First-principles data

With HSE06, we obtain for Na5As2H [#36] a calculated band gap of 1.02 eV.

With r2SCAN, we obtain for langasite-type Ba3Ga3NbSi2O14 an electronic permittivity of 3.38, a lowest optical vibration at Γ of 82 cm⁻¹, a highest vibration at Γ, with the longitudinal shift of 1028 cm⁻¹ and a mean frequency of the polar vibrations of 148 cm⁻¹.

With r2SCAN, we obtain for NbO2F [P-6m2] a density of 3.66 g/cm³ and a cohesive energy of 6.29 eV/atom. Experiment gives NbO2F (cubic, Pm-3m) a density of 4 g/cm³ (298 K).

Calculations on CaSc2Se4 [#10] with r2SCAN+rVV10 yield a formation energy of -2.07 eV per atom.